DFT results

formula	space group	system	theory	remark	Seebeck coefficient at 900 K and a carrier concentration of 1e+18 cm⁻³ [uV/K]	Seebeck coefficient at 900 K and a carrier concentration of 1e+19 cm⁻³ [uV/K]	Seebeck coefficient at 900 K and a carrier concentration of 1e+20 cm⁻³ [uV/K]	Seebeck coefficient at 900 K and a carrier concentration of 1e+21 cm⁻³ [uV/K]
AgK2S4V	Fddd	electron transport	r2SCAN + spin-orbit coupling	The undoped crystal's own electrons and holes change the coefficient by 10 μV/K or more up to 10¹⁸ per cm³ at 900 K, and the second set's often at heavier doping and lower temperature too. Those values hang on the gap, and on giving electrons and holes the same relaxation time. r2SCAN usually makes a gap too narrow. HSE06 gives these bands a gap of 2.31 eV; The electrons are so heavy that they may hop rather than move in bands, which the calculation assumes	-791	-638	-441	-245